Task: estimate the PBE result for TiWC (space group P3m1).
Answer: DOS near EF (about ±0.4 eV) 0.449 states/eV per atom

Task: estimate the PBE+D3(BJ) result for a 2D sheet of ordered Sb2Se1.5Te1.5 (space group No. 8) (2 layers) (remark: doubtful).
Answer: ionization potential 5.16 eV

Q: What does r2SCAN give for silver on the cadmium site in wurtzite cadmium sulfide (space group No. 186) (1 in 18) (remark: doubtful: the moment doesn't fit the electron count, so bands are partly filled on this k-mesh)?
A: The total magnetic moment per cell is 0.778 μ_B and the max. atomic spin moment ms is 0.133 μ_B.

Task: estimate the PBEsol result for the HgS3Zr(11-20) surface (space group No. 167) (9.9 Å film).
Answer: ionization potential 6.16 eV

Q: What does PBE give for Al6As2PSb3 (space group Cm)?
A: The mh* (harmonic average over directions) is 0.198 m_e, the modulus of rigidity (Hill average) is 34.00 GPa, the E_VRH is 85.28 GPa, the largest normal-mode wavenumber at the simulation cell's Brillouin-zone center is 385.5 cm⁻¹, the mixing enthalpy with respect to R3m Al2AsSb and R3m Al2PSb is -0.445 meV per atom and the Poisson's ratio (Hill) is 0.254.

Task: estimate the PBEsol result for the 3R-CuLaO2(11-20) surface (9.6 Å film).
Answer: ionization potential 3.43 eV

Q: What does PBEsol give for CMo3P2 (space group No. 155)?
A: The DOS near EF (about ±0.4 eV) is 0.429 states/eV per atom, the modulus of rigidity (Hill average) is 143.8 GPa, the E_VRH is 366.0 GPa, the single-crystal elastic constant C11 is 398.9 GPa, the single-crystal elastic constant C12 is 170.1 GPa and the single-crystal elastic constant C13 is 193.9 GPa.

Task: estimate the r2SCAN result for the AlCoCu(110) surface (space group No. 216) (5.8 Å film).
Answer: net magnetic moment μ 0.49 μB per atom